Simulation summary

formula & space group & method & remark & heat of formation [eV/atom] \\
\hline
GaNb2AsS4 & P-3m1 & PET-OMat-S (machine-learned potential) & - & -0.7 \\
Ga8Te3Se3S2 & Pm & PBE+D3(BJ) & - & -0.5 \\
Be$_4$TeSe$_7$ & F$\bar{4}$3m & PBE+D3(BJ) & - & -0.2 \\
InLiO & C2/m & LDA & doubtful: it includes the strain energy of another functional's geometry & -1.2 \\